Lu2H2ClI3 in P3m1, no. 156; r2SCAN+D3(BJ); volume 24 Å³ per atom